Simulation summary

| Crystal | Symmetry | System | Method | Remark | Result |
|---|---|---|---|---|---|
| MnMgCl2Br2 | C2/m, no. 12 | - | LDA | doubtful | hole effective mass m_h* harmonically averaged over directions 0.972 m_e |
| MgCdSnGeO6 | R3, no. 146 | - | PBE | - | hole effective mass m_h* harmonically averaged over directions 2.083 m_e |
| Mo4Se7S | - | sheet | PBEsol | - | hole effective mass m_h* harmonically averaged over directions 0.636 m_e |
| MgFBr | P63/mmc, no. 194 | +2.4% strain along [1-100], no Poisson relaxation | optB88-vdW | - | hole effective mass m_h* harmonically averaged over directions 1.754 m_e; strain energy -0.788 meV atom⁻¹; uniaxial normal stress (compression negative) 0.710 GPa |
| KSbS2 | R-3m, no. 166 | - | PBE | doubtful | hole effective mass m_h* harmonically averaged over directions 1.348 m_e |
| BaPbZr2O6 | Cm, no. 8 | biaxial ε_∥ = -1.5%, (100) plane | PBEsol | doubtful | hole effective mass m_h* harmonically averaged over directions 1.616 m_e |
| HfZrO4 | Pc | - | SCAN | - | hole effective mass m_h* harmonically averaged over directions 1.820 m_e |
| SrSnBr2I2 | R3m, no. 160 | - | rev-vdW-DF2 | - | hole effective mass m_h* harmonically averaged over directions 2.132 m_e |
| MgCd4Zn3O8 | Pm, no. 6 | - | LDA | - | hole effective mass m_h* harmonically averaged over directions 0.266 m_e |
| NaScSn2O6 | I-42m, no. 121 | - | PBE | - | hole effective mass m_h* harmonically averaged over directions 1.098 m_e |
| ordered Mg0.25Zn0.75O | P3m1, no. 156 | biaxial ε_∥ = +1.5%, (0001) plane | PBE | - | hole effective mass m_h* harmonically averaged over directions 0.804 m_e; strain energy 3.470 meV atom⁻¹; average of the two in-plane principal stresses (tension taken as positive) 2.965 GPa |
| Sr2HfTiO6 | I4/m, no. 87 | - | PBE | doubtful | hole effective mass m_h* harmonically averaged over directions 2.018 m_e |
| YAgSeTe | R3m | - | PBE+D3(BJ) | - | hole effective mass m_h* harmonically averaged over directions 0.239 m_e |
| BaSrTi2O6 | P4/mmm | +2.4% biaxial strain in the (100) plane | revPBE | doubtful | hole effective mass m_h* harmonically averaged over directions 1.250 m_e |
| CdZnS2 | P-4m2 | +2% uniaxial strain along [110] | GLLB-SC | - | hole effective mass m_h* harmonically averaged over directions 0.395 m_e |
| Ba2ZrPbO6 | I4/m, no. 87 | - | LDA | doubtful | hole effective mass m_h* harmonically averaged over directions 1.831 m_e |
| hexagonal BN | - | P = 2 GPa | r²SCAN+rVV10 | doubtful | hole effective mass m_h* harmonically averaged over directions 0.941 m_e |
| P-AuBr | - | (001)-plane biaxial strain: +2.4%, cell clamped out of plane | PBE+D3(BJ) | - | hole effective mass m_h* harmonically averaged over directions 0.692 m_e; strain energy 3.723 meV atom⁻¹; average of the two in-plane principal stresses (tension taken as positive) 0.871 GPa |
| Sn5MgO6 | P4mm, no. 99 | - | rev-vdW-DF2 | - | hole effective mass m_h* harmonically averaged over directions 1.321 m_e |
| In2GaAlS6 | Cm, no. 8 | (010)-plane biaxial strain: +3%, cell clamped out of plane | PBEsol | - | hole effective mass m_h* harmonically averaged over directions 0.724 m_e; strain energy 8.348 meV atom⁻¹; average of the two in-plane principal stresses (tension taken as positive) 2.101 GPa |
| CsCl-type CsI | - | - | PBE | - | hole effective mass m_h* harmonically averaged over directions 1.057 m_e |
| K2As4S7 | C2/c, no. 15 | using the K2Sb4S7 cell parameters | MS2 | - | hole effective mass m_h* harmonically averaged over directions 2.647 m_e |
| MgZnO2 | P-6m2 | - | r²SCAN+D3(BJ) | - | hole effective mass m_h* harmonically averaged over directions 1.016 m_e |
| HfZr2Si3C6 | P31m, no. 157 | using the HfTi2Si3C6 cell parameters | SCAN | doubtful | hole effective mass m_h* harmonically averaged over directions 0.322 m_e |
| MgCdHgTe3 | P3m1, no. 156 | - | PBE | - | hole effective mass m_h* harmonically averaged over directions 0.108 m_e |
| YTaBr7Cl | P1 | +1.2% biaxial strain in the (100) plane | PBE+D3(BJ) | doubtful | hole effective mass m_h* harmonically averaged over directions 1.609 m_e |
| delafossite AgTaN2 | R-3m | - | PBE | - | hole effective mass m_h* harmonically averaged over directions 0.343 m_e |
| ScYGaN3 | C2/c, no. 15 | - | PBE | - | hole effective mass m_h* harmonically averaged over directions 0.290 m_e; G_VRH 90.01 GPa; aggregate Young's modulus Y (VRH) 229.1 GPa |
| BaCaHf2O6 | P4/mmm, no. 123 | - | PBE | doubtful | hole effective mass m_h* harmonically averaged over directions 1.253 m_e |
| SnSi4C5 | R3m | - | GFN1-xTB (tight binding) | - | hole effective mass m_h* harmonically averaged over directions 1.173 m_e; G_VRH 121.9 GPa; aggregate Young's modulus Y (VRH) 303.9 GPa; C11 397.1 GPa; C12 128.8 GPa |
| Hf2N2S | P63/mmc, no. 194 | biaxial ε_∥ = -3%, (0001) plane | RPBE | - | hole effective mass m_h* harmonically averaged over directions 0.433 m_e |
| InAlSeTe | P3m1, no. 156 | biaxial ε_∥ = +0.8%, (0001) plane | GLLB-SC | - | hole effective mass m_h* harmonically averaged over directions 0.419 m_e |